Simulation summary

Q: What does HSE06 hybrid DFT give for the monoclinic LiPoO2Br(001) surface (space group P21/m, no. 11) (14.3 Å film)?
A: The computed band-gap energy is 2.84 eV.

Q: What does optB88-vdW give for tetragonal NiMn5S8 (space group I-4m2, no. 119)?
A: The electronic density of states near the Fermi level (within about 0.4 eV) is 0.541 states/eV per atom, the spin polarization around the Fermi energy is -39.25 % and the maximum spin magnetic moment on a single atom is 3.312 μ_B.

Task: estimate the PBEsol+DMFT result for Re2Pd5Cu (space group I4/mmm).
Answer: highest long-lived on-site d-electron moment in the paramagnetic (PM) phase 0.043 μ_B, largest equal-time local magnetic moment of any d shell 0.795 μ_B and ratio of the quasiparticle effective mass to the band mass 1.023

Q: What does r2SCAN+D3(BJ) give for the (100) surface of MgCdZn2O4 (space group I-4m2) (6.6 Å film)?
A: The ionization energy is 4.65 eV.